First-principles data

Calculations on the band of the symmetric N-H stretch of weakly hydrogen-bonded NH2 bonded to N (mixed with the N-H stretch of NH bonded to Mo and N; one mode per cell) at the reacting site after the step O-MoCl4* + N2H4 → O-MoCl3(NHNH2)* + HCl (earlier: MoCl5 binds at O-H and loses Cl as HCl) on α-cristobalite SiO2(101) with 4.9 single silanols per nm² (1.6 nm² cell) with rev-vdW-DF2 (remark: not checked against measurements; the product may have lower forms) yield a surface-normal component of the infrared intensity per cell of 22 km/mol.